Computed values

crystal	space group	system	theory	remark	result
CdCuCsS2	Cmme	-	PET-OMAD-S (machine-learned potential)	-	isotropic shear modulus μ (Hill approximation) 7.73 GPa; isotropic Young's modulus in the Voigt–Reuss–Hill (VRH) scheme 20.67 GPa; highest Γ-point phonon frequency of the simulation cell 393.5 cm^-1; ν_VRH 0.337; polycrystalline longitudinal elastic wave velocity v_l 2.565 km/s; transverse elastic wave velocity in the polycrystal 1.273 km/s
GaCa2GeAs	P2_1/m	substitutional antimony impurity at the germanium site (SbGe), site fraction 1/6	DFT (r2SCAN)	-	unit-cell edge length a 7.346 Å; b-axis length 4.170 Å; c-axis lattice parameter 9.008 Å; ⟨d_NN⟩ (dopant site, 2-fold coordination) 2.691 Å; volume change per atom 1.139 %
ZnCo2Y3	P4/mmm	-	DFT-PBEsol	-	electronic DOS in a window of about ±0.2 eV centered on the Fermi energy 0.637 states/eV per atom; spin polarization around the Fermi energy 1.16 %; highest spin magnetic moment among all atomic sites 0.552 μB
Ag2CrBr6	R-3	-	HSEsol	-	computed bandgap 0.00 eV
Ni3Co2Fe3	P4mm	-	EAM (force field)	-	lowest q = 0 optical phonon frequency ν_opt (minus sign if imaginary) 81.35 cm^-1
AlN	F-43m	Ru substituting for Al, 12.5% Ru	TASK	-	total magnetization of the cell 1 μB; highest spin magnetic moment among all atomic sites 0.689 μB
Cd4MgS5	I-4m2	-	DFT (r2SCAN)	-	computed min. direct gap 1.889 eV
Ga3NbZr4	I4/mcm	-	r2SCAN+SOC	-	electronic DOS in a window of about ±0.4 eV centered on the Fermi energy 0.911 states/eV per atom
MnCrVTi	F-43m	(110) slab, t_film = 4.1 Å	r2SCAN-L	doubtful: it includes the strain energy of another functional's geometry	E_surf 2.64 J m⁻²
Ac4K3CsCl16	R-3m	-	DFT-PBEsol	-	computed bandgap 3.79 eV
Si5C	Cmc21	Ge substituting for C, 1 in 6	vdW-DF-cx	doubtful: it includes the strain energy of another functional's geometry	energy of substitution -1.06 eV
ZnCo2ScGe2	P-3m1	substitutional magnesium impurity at the zinc site (MgZn), site fraction 1/6	DFT (LDA)	-	electronic DOS in a window of about ±0.4 eV centered on the Fermi energy 0.666 states/eV per atom